Compound  Theory  Remark  Result
cubic GaN(100) contacted by cubic RuAl(100)  r2SCAN+rVV10 with HSE06 band edges  this method failed a lab check: a barrier's change between two metals on one substrate  electron barrier 1.17 eV; hole barrier 1.84 eV
monolayer ZrSe2 on NbC(100)  r2SCAN+rVV10  -  unrelaxed work of separation 0.915 J/m²; spacing 2.85 Å; work function of the contact 3.76 eV; change of vacuum level on adding the sheet 1.26 eV
hexagonal Si3N4(10-10) deposited on orthorhombic KNbO3(010)  r2SCAN+rVV10  -  work of separation 1.36 J/m²; shortest distance across 1.64 Å; interface dipole 0.961 eV
interface between AuLa and a-HfO2  r2SCAN with HSE06 band edges  a learned potential made the glass; doubtful  hole barrier 4.45 eV